Compound & System & Method & Result \\
\hline
gaseous ZnMe(OPh)⁺ & doublet, cation of: methyl(phenoxo)zinc & ωB97X-D3(BJ) & Zn-C distance (center to ligand) 1.912 Å; Zn-O distance 1.875 Å; C-Zn-O angle 178 degrees \\
gas-phase ligand exchange between Zn(CH$_{3}$)$_{2}$ and SiH$_{2}$Cl$_{2}$ to form Zn(CH$_{3}$)Cl and SiH$_{2}$ClCH$_{3}$ & - & ωB97X-D3(BJ) & Zn-C distance (reacting bond in the first reactant) 1.94 Å; Zn-C Mayer bond order (reacting bond in the first reactant) 1.01; Hirshfeld charge on the Zn in the first reactant 0.48 e; Si-Cl distance (reacting bond in the second reactant) 2.04 Å; Si-Cl Mayer bond order (reacting bond in the second reactant) 1.18; Hirshfeld charge on the Si in the second reactant 0.35 e \\
gaseous ZnMe(hmds) & name: (bis(trimethylsilyl)amido)(methyl)zinc & ωB97X-D3(BJ) & Zn-C distance (center to ligand) 1.930 Å; Zn-N distance 1.831 Å; C-Zn-N angle 180 degrees \\